DFT results

When a Pb-for-La substitution in rhombohedral lanthanum aluminum oxide (1 in 8) is calculated with DFT (LDA), the total spin moment ms of the cell is 0.926 Bohr magnetons and the highest spin magnetic moment among all atomic sites is 0.207 Bohr magnetons. We ran optB88-vdW on the (11-20) face of La2GaAl2Ge (space group P-6m2) (6.5 Å film) (remark: doubtful: it includes the strain energy of another functional's geometry) and found that its surface formation energy is 1.27 J m⁻². When ZrRhAg2 (space group I4/mmm) is calculated with DFT-r2SCAN, the atomic volume is 17.0 Å3/atom. When Ba2PtAs2 (space group C2/m) is calculated with DFT-r2SCAN, the shortest interatomic distance is 2.477 Å. We ran r2SCAN+D3(BJ) on neutral antisite Se on the Te sublattice in HfTiSe2Te2 (space group P-3m1) (54-atom cell, from the pure elements) and found that its ΔEf is -0.90 eV. When the (10-10) face of Rh2Ga2Ge (space group P-3m1) (3.6 Å film) is calculated with MACE-MPA-0 (machine-learned potential), the surface formation energy is 1.32 J m⁻². When Ti3V2Al (space group Cmmm) is calculated with WC, the DOS within ~0.4 eV of EF is 1.578 states/eV per atom. We ran revPBE0 on Ba4Sr4Cu3AgSb4 (space group P-43m) and found that its median optical transition energy is 1.980 eV. We ran optPBE-vdW on Ni substituting for Pd in Ba4Pd3 (space group I-43d) (1 in 12) (remark: doubtful: it includes the strain energy of another functional's geometry) and found that its substitution energy E_sub is 1.43 eV. When a neutral missing P atom (site 1 of 4) in PbP2O6 (space group P2_1/c) (72-atom cell) is calculated with r2SCAN+rVV10 (remark: doubtful), the calculated largest gap near EF is 1.712 eV. We ran DFT-r2SCAN on a neutral missing Zn atom in ScZnIn2 (space group Cmcm) (32-atom cell) and found that its DOS within ~0.4 eV of EF is 0.439 states/eV per atom. When a Cr-for-Zr substitution in cubic BZO (1 in 8) is calculated with PBEsol+SOC, the total spin moment ms of the cell is 2 Bohr magnetons, the highest spin magnetic moment among all atomic sites is 1.928 Bohr magnetons and the magnitude of the largest atomic orbital magnetic moment is 0.223 Bohr magnetons.